Q: What does r2SCAN meta-GGA give for HfNi<sub>2</sub>Al<sub>5</sub> (space group I4/mmm)?
A: The mean Bader charge (Hf) is 0.72 e, the mean Bader charge (Ni) is -2.30 e and the mean Bader charge (Al) is 0.78 e.

Q: What does r2SCAN+U give for RbPbCrF<sub>6</sub> (space group P3)?
A: The volume is 15.3 Å³ per atom.

Q: What does r2SCAN meta-GGA give for Pr<sub>3</sub>Ir<sub>4</sub>Ge<sub>13</sub> (space group Pm-3n)?
A: The states at the Fermi level per eV per atom of its element (Pr 5d) is 0.39, the states at the Fermi level per eV per atom of its element (Ir 5d) is 0.30, the states at the Fermi level per eV per atom of its element (Ge 4s) is 0.061 and the states at the Fermi level per eV per atom of its element (Ge 4p) is 0.30.

Task: estimate the r2SCAN meta-GGA result for Y2CoNiB2N2 (space group P-4m2) (remark: metallic, and in good metals electrons carry most of the heat).
Answer: electronic thermal conductivity by Wiedemann Franz at 300 K 26 W/(m K), bulk over shear modulus 1.74, longitudinal sound speed 7.46 km/s, transverse sound speed 4.25 km/s, mean sound speed 4.73 km/s, Debye temperature 628 K and minimum lattice thermal conductivity 1.8 W/(m K)